We ran MACE-MPA-0 (machine-learned potential) on MgAl₂HfO₆ (P4/mmm) and found that its C44 is 116.8 GPa, its VRH Poisson's ratio is 0.251, its longitudinal acoustic velocity (polycrystalline average) is 7.696 km s⁻¹, its speed of sound (shear waves, polycrystal) is 4.436 km s⁻¹ and its elastic Debye temperature θD is 687.2 K.
We ran DFT-PBEsol on L12 TiZn3 (Pm-3m) and found that its C44 is 85.12 GPa, its VRH Poisson's ratio is 0.311, its longitudinal acoustic velocity (polycrystalline average) is 5.048 km s⁻¹, its speed of sound (shear waves, polycrystal) is 2.646 km s⁻¹ and its elastic Debye temperature θD is 362.4 K.
We ran PET-OMat-S (machine-learned potential) on Mn₅CdSe (P4/mmm) and found that its C44 is 38.46 GPa.
When wurtzite gallium antimonide (P6₃mc) is calculated with PET-OMat-S (machine-learned potential), the C44 is 23.80 GPa, the VRH Poisson's ratio is 0.240, the empirical Vickers hardness estimate is 4.132 GPa, the longitudinal acoustic velocity (polycrystalline average) is 3.887 km s⁻¹, the speed of sound (shear waves, polycrystal) is 2.274 km s⁻¹ and the elastic Debye temperature θD is 241.5 K. As measured, GaSb (F-43m) has a longitudinal speed of sound of 4.3 km/s and a transverse speed of sound of 2.52 km/s. As measured, GaSb (sphalerite, F-43m) has a Poisson's ratio of 0.3. As measured, GaSb (zincblende, F-43m) has a hardness of 4.41 GPa and a Debye temperature of 269 K (calorimetric, low-temperature limit).